Task: estimate the RPBE//rev-vdW-DF2 result for Hacac adsorbed on Sc/Si-terminated ScSi(010) (axes c < a < b) (Hacac: acetylacetone (enol)) (remark: the same calculation in rev-vdW-DF2 missed its lab check on binding energies; the program warned about an electronic state).
Answer: ΔG_ads (harmonic approximation, 200 °C, 10 Pa) 0.12 eV, ΔG_ads (harmonic approximation, 300 °C, 10 Pa) 0.42 eV and ΔG_ads (harmonic approximation, 400 °C, 10 Pa) 0.71 eV

Q: What does rev-vdW-DF2 give for SiH3Cl on Si-terminated Mo3Si(110) (remark: this method missed its lab check on binding energies)?
A: The ΔG_ads (harmonic approximation, 200 °C, 10 Pa) is -0.32 eV, the ΔG_ads (harmonic approximation, 300 °C, 10 Pa) is -0.06 eV and the ΔG_ads (harmonic approximation, 400 °C, 10 Pa) is 0.19 eV.

Task: estimate the rev-vdW-DF2 result for C6H6 on the mixed nitrogen/titanium-terminated TiN (100) surface (remark: this method missed its lab check on binding energies).
Answer: ΔG_ads (harmonic approximation, 200 °C, 10 Pa) 0.48 eV, ΔG_ads (harmonic approximation, 300 °C, 10 Pa) 0.71 eV and ΔG_ads (harmonic approximation, 400 °C, 10 Pa) 0.92 eV

Q: What does r2SCAN+rVV10//rev-vdW-DF2 give for cyclo[CH2CH2CH2CHCH] on Si-terminated PtSi(011) (axes b < a < c) (remark: the same calculation in rev-vdW-DF2 missed its lab check on binding energies)?
A: The ΔG_ads (harmonic approximation, 200 °C, 10 Pa) is -0.77 eV, the ΔG_ads (harmonic approximation, 300 °C, 10 Pa) is -0.49 eV and the ΔG_ads (harmonic approximation, 400 °C, 10 Pa) is -0.21 eV.

Task: estimate the rev-vdW-DF2 result for Al(N(CH3)2)2(EtCp) adsorbed on Al/Co-terminated CoAl(110) (remark: this method missed its lab check on binding energies).
Answer: ΔG_ads (harmonic approximation, 200 °C, 10 Pa) -1.71 eV, ΔG_ads (harmonic approximation, 300 °C, 10 Pa) -1.36 eV and ΔG_ads (harmonic approximation, 400 °C, 10 Pa) -1.00 eV

Task: estimate the r2SCAN+rVV10//rev-vdW-DF2 result for MoO2 on the Mo/Si-terminated (110) surface of tetragonal MoSi2 (remark: the same calculation in rev-vdW-DF2 missed its lab check on binding energies).
Answer: ΔG_ads (harmonic approximation, 200 °C, 10 Pa) -4.15 eV, ΔG_ads (harmonic approximation, 300 °C, 10 Pa) -3.87 eV and ΔG_ads (harmonic approximation, 400 °C, 10 Pa) -3.59 eV

Q: What does optB88-vdW//rev-vdW-DF2 give for CH3CH2OH on W(110) (remark: the same calculation in rev-vdW-DF2 missed its lab check on binding energies)?
A: The ΔG_ads (harmonic approximation, 200 °C, 10 Pa) is 0.20 eV, the ΔG_ads (harmonic approximation, 300 °C, 10 Pa) is 0.44 eV and the ΔG_ads (harmonic approximation, 400 °C, 10 Pa) is 0.68 eV.

Q: What does optB88-vdW//rev-vdW-DF2 give for Si(CH3)3(OH) adsorbed on Ru(0001) (remark: the same calculation in rev-vdW-DF2 missed its lab check on binding energies)?
A: The ΔG_ads (harmonic approximation, 200 °C, 10 Pa) is 0.25 eV, the ΔG_ads (harmonic approximation, 300 °C, 10 Pa) is 0.50 eV and the ΔG_ads (harmonic approximation, 400 °C, 10 Pa) is 0.74 eV.

Task: estimate the optB88-vdW//rev-vdW-DF2 result for Al(CH3)2F on the mixed aluminum/iridium-terminated IrAl (110) surface (remark: the same calculation in rev-vdW-DF2 missed its lab check on binding energies).
Answer: ΔG_ads (harmonic approximation, 200 °C, 10 Pa) -0.55 eV, ΔG_ads (harmonic approximation, 300 °C, 10 Pa) -0.26 eV and ΔG_ads (harmonic approximation, 400 °C, 10 Pa) 0.03 eV

Task: estimate the r2SCAN+rVV10//rev-vdW-DF2 result for AlH(N(CH3)2)2 adsorbed on Al-terminated Al3Ti(110) (remark: the same calculation in rev-vdW-DF2 missed its lab check on binding energies).
Answer: ΔG_ads (harmonic approximation, 200 °C, 10 Pa) -1.50 eV, ΔG_ads (harmonic approximation, 300 °C, 10 Pa) -1.19 eV and ΔG_ads (harmonic approximation, 400 °C, 10 Pa) -0.87 eV

Task: estimate the r2SCAN+rVV10//rev-vdW-DF2 result for MoOCl3 adsorbed on Mo(110) (remark: the same calculation in rev-vdW-DF2 missed its lab check on binding energies; some starts fell apart, so it may be short-lived).
Answer: ΔG_ads (harmonic approximation, 200 °C, 10 Pa) -4.29 eV, ΔG_ads (harmonic approximation, 300 °C, 10 Pa) -3.98 eV and ΔG_ads (harmonic approximation, 400 °C, 10 Pa) -3.67 eV

Task: estimate the optB88-vdW//rev-vdW-DF2 result for SiCl3CH3 on Si-terminated Mo5Si3(110) (remark: the same calculation in rev-vdW-DF2 missed its lab check on binding energies).
Answer: ΔG_ads (harmonic approximation, 200 °C, 10 Pa) 0.68 eV, ΔG_ads (harmonic approximation, 300 °C, 10 Pa) 0.91 eV and ΔG_ads (harmonic approximation, 400 °C, 10 Pa) 1.15 eV

Q: What does r2SCAN+rVV10//rev-vdW-DF2 give for SiH3OC(CH3)(CHC(CH3)(O)) adsorbed on the Pt(111) surface (remark: the same calculation in rev-vdW-DF2 missed its lab check on binding energies; a lower, chelated state may have been missed)?
A: The ΔG_ads (harmonic approximation, 200 °C, 10 Pa) is -0.28 eV, the ΔG_ads (harmonic approximation, 300 °C, 10 Pa) is 0.00 eV and the ΔG_ads (harmonic approximation, 400 °C, 10 Pa) is 0.28 eV.

Q: What does optB88-vdW//rev-vdW-DF2 give for SiCl3OCH(CH2N(CH3)2)(CH3) on the Ni-terminated δ-Ni2Si(100) surface (b < a < c) (remark: the same calculation in rev-vdW-DF2 missed its lab check on binding energies)?
A: The ΔG_ads (harmonic approximation, 200 °C, 10 Pa) is -0.39 eV, the ΔG_ads (harmonic approximation, 300 °C, 10 Pa) is -0.10 eV and the ΔG_ads (harmonic approximation, 400 °C, 10 Pa) is 0.20 eV.

Task: estimate the optB88-vdW//rev-vdW-DF2 result for Al(CH3)2Cp adsorbed on Al/Ni-terminated NiAl(110) (remark: the same calculation in rev-vdW-DF2 missed its lab check on binding energies).
Answer: ΔG_ads (harmonic approximation, 200 °C, 10 Pa) 0.35 eV, ΔG_ads (harmonic approximation, 300 °C, 10 Pa) 0.66 eV and ΔG_ads (harmonic approximation, 400 °C, 10 Pa) 0.96 eV

Q: What does RPBE//rev-vdW-DF2 give for Cl adatom on Ir(111) (remark: the same calculation in rev-vdW-DF2 missed its lab check on binding energies)?
A: The ΔG_ads (harmonic approximation, 200 °C, 10 Pa) is -1.56 eV, the ΔG_ads (harmonic approximation, 300 °C, 10 Pa) is -1.35 eV and the ΔG_ads (harmonic approximation, 400 °C, 10 Pa) is -1.15 eV.